DFT results

crystal & space group & system & method & result \\
\hline
Al$_{2}$BiLaO$_{6}$ & I$\bar{4}$2m & +1.5% biaxial strain in the (001) plane & DFT (PBE) & strain energy per atom 4.068 meV per atom; ⟨σ$_{∥}$⟩ (tension positive) 4.064 GPa \\
Cs$_{2}$LaO$_{8}$Ta$_{2}$ & P4/mmm & -1.6% uniaxial strain along [100] & DFT (PBE) & strain energy per atom 2.643 meV per atom; uniaxial stress σ (positive in tension) -2.797 GPa \\
AlMo$_{3}$ & Immm & +3% shear strain between [010] and [001] & PET-OMAD-S (machine-learned potential) & strain energy per atom 2.463 meV per atom; shear stress 1.750 GPa \\
AlGa$_{2}$N$_{3}$ & P3m1 & +2% biaxial strain in the (11-20) plane & PET-OMAD-S (machine-learned potential) & strain energy per atom 10.11 meV per atom; ⟨σ$_{∥}$⟩ (tension positive) 7.239 GPa \\
ordered ZnSe$_{0.875}$Te$_{0.125}$ & R3m & +1.5% uniaxial strain along [0001], other dimensions held & PET-OMat-S (machine-learned potential) & strain energy per atom 1.764 meV per atom; uniaxial stress σ (positive in tension) 1.514 GPa \\
CdMgO$_{4}$Zn$_{2}$ & R3m & +2.25% biaxial strain in the (11-20) plane, other dimensions held & DFT (PBEsol) & strain energy per atom 10.14 meV per atom; ⟨σ$_{∥}$⟩ (tension positive) 6.048 GPa \\
Ge3Si3N8 & R-3m & +2.4% uniaxial strain along [1-100] & PET-OMat-S (machine-learned potential) & strain energy per atom 8.295 meV per atom; uniaxial stress σ (positive in tension) 11.64 GPa \\
CoCuNb & Imma & +0.8% biaxial strain in the (001) plane & PET-OMat-S (machine-learned potential) & strain energy per atom 1.384 meV per atom; ⟨σ$_{∥}$⟩ (tension positive) 2.056 GPa \\
HgMgSeTe & R3m & +4.5% shear strain between [11-20] and [0001] & DFT-LDA & strain energy per atom 1.835 meV per atom; shear stress 0.443 GPa \\
Co$_{3}$NiSi$_{8}$ & Cmmm & -0.5% biaxial strain in the (001) plane & PET-MAD-S 1.6 (machine-learned potential) & strain energy per atom 0.608 meV per atom; ⟨σ$_{∥}$⟩ (tension positive) -1.567 GPa \\
Cd3Se2Te & Cmc21 & +2% biaxial strain in the (010) plane, other dimensions held & DFT (PBEsol) & strain energy per atom 7.018 meV per atom; ⟨σ$_{∥}$⟩ (tension positive) 2.001 GPa \\
rock-salt MgO & - & +3% biaxial strain in the (111) plane & PET-OMat-S+D3(BJ) (machine-learned potential) & strain energy per atom 19.25 meV per atom; ⟨σ$_{∥}$⟩ (tension positive) 10.58 GPa \\
Co$_{6}$HfSi$_{6}$Zr$_{2}$ & C2/m & +0.8% biaxial strain in the (001) plane & CHGNet 0.3.0 (machine-learned potential) & strain energy per atom 0.934 meV per atom; ⟨σ$_{∥}$⟩ (tension positive) 1.316 GPa \\
As$_{2}$HKO$_{6}$ & P2$_{1}$/c & +3.6% biaxial strain in the (100) plane, other dimensions held & PET-OMat-S (machine-learned potential) & strain energy per atom 8.670 meV per atom; ⟨σ$_{∥}$⟩ (tension positive) 1.857 GPa \\
Ba$_{2}$O$_{6}$TiZr & P4/mmm & -2% uniaxial strain along [001] & DFT (PBEsol) & strain energy per atom 5.218 meV per atom; uniaxial stress σ (positive in tension) -6.075 GPa \\
HfTiSi2O8 & Pmmm & -4.5% biaxial strain in the (010) plane, other dimensions held & PET-OMAD-S+D3(BJ) (machine-learned potential) & strain energy per atom 97.20 meV per atom; ⟨σ$_{∥}$⟩ (tension positive) -40.07 GPa \\
N$_{5}$NbTi$_{4}$ & R$\bar{3}$m & -1.6% uniaxial strain along [0001] & GFN1-xTB (tight binding) & strain energy per atom 1.883 meV per atom; uniaxial stress σ (positive in tension) -4.455 GPa \\
Fe$_{2}$Mn & P$\bar{3}$m1 & +0.75% biaxial strain in the (10-10) plane & MEAM (force field) & strain energy per atom 1.266 meV per atom; ⟨σ$_{∥}$⟩ (tension positive) 2.254 GPa \\
SnGeS2Se2 & Pm & +1.6% uniaxial strain along [001] & DFT-LDA & strain energy per atom 1.995 meV per atom; uniaxial stress σ (positive in tension) 1.843 GPa \\
M'-DyO$_{4}$Ta & - & +1% biaxial strain in the (010) plane & PET-OMat-S (machine-learned potential) & strain energy per atom 2.569 meV per atom; ⟨σ$_{∥}$⟩ (tension positive) 3.217 GPa \\
ordered In$_{0.25}$Ga$_{0.75}$Sb & Pm & -4.5% uniaxial strain along [001], other dimensions held & DFT (PBE) & strain energy per atom 16.73 meV per atom; uniaxial stress σ (positive in tension) -3.833 GPa \\
Zn4Se3Te & Cm & +2% uniaxial strain along [010] & Stillinger-Weber (force field) & strain energy per atom 2.975 meV per atom; uniaxial stress σ (positive in tension) 1.979 GPa \\
4H-Au & P6$_{3}$/mmc & -1.5% uniaxial strain along [0001] & EAM (force field) & strain energy per atom 1.481 meV per atom; uniaxial stress σ (positive in tension) -1.850 GPa \\
ordered Al$_{1.5}$Ga$_{0.5}$O$_{3}$ & R$\bar{3}$ & -2% biaxial strain in the (0001) plane & PET-MAD-S 1.6 (machine-learned potential) & strain energy per atom 12.47 meV per atom; ⟨σ$_{∥}$⟩ (tension positive) -11.68 GPa \\
MoS$_{3}$Se$_{5}$W$_{3}$ & Cm & +0.8% biaxial strain in the (100) plane & PET-OMAD-S+D3(BJ) (machine-learned potential) & strain energy per atom 1.888 meV per atom; ⟨σ$_{∥}$⟩ (tension positive) 2.111 GPa \\
WSSe & - & sheet, +0.75% biaxial strain in its plane & MS2 & strain energy per atom 1.672 meV per atom; average in-plane stress σ$_{2D}$ (+ tensile, − compressive) 1.246 N/m \\
LiHgP & F-43m & +2% biaxial strain in the (111) plane & DFT (PBE) & strain energy per atom 5.023 meV per atom; ⟨σ$_{∥}$⟩ (tension positive) 2.022 GPa \\
PbFCl-type BaBrF & - & +1.2% uniaxial strain along [110] & PET-OMat-S (machine-learned potential) & strain energy per atom 0.489 meV per atom; uniaxial stress σ (positive in tension) 0.497 GPa \\
Fe$_{7}$Pd$_{6}$Pt & P4/mmm & -0.75% biaxial strain in the (001) plane & EAM (force field) & strain energy per atom 0.646 meV per atom; ⟨σ$_{∥}$⟩ (tension positive) -1.045 GPa \\
ordered W$_{0.75}$Mo$_{0.25}$S$_{2}$ & P$\bar{6}$m2 & +4.5% biaxial strain in the (0001) plane & PBE+D3(BJ) & strain energy per atom 58.77 meV per atom; ⟨σ$_{∥}$⟩ (tension positive) 11.41 GPa \\
Li$_{2}$NbO$_{6}$Ta & R$\bar{3}$ & +1.5% uniaxial strain along [11-20] & PET-MAD-S 1.6 (machine-learned potential) & strain energy per atom 1.558 meV per atom; uniaxial stress σ (positive in tension) 3.175 GPa \\
Sr3CuFe2O6 & P4/mmm & -0.8% biaxial strain in the (001) plane & PET-OMat-S (machine-learned potential) & strain energy per atom 1.486 meV per atom; ⟨σ$_{∥}$⟩ (tension positive) -2.106 GPa \\